Within MACE-MPA-0 (machine-learned potential), ordered VMn<sub>2</sub>Ge<sub>0.5</sub>Si<sub>0.5</sub> (P4/mmm, No. 123) (P4/mmm-type order, 100% pairs of dissimilar atoms) is found to have a V/N of 11.8 Å^3/atom.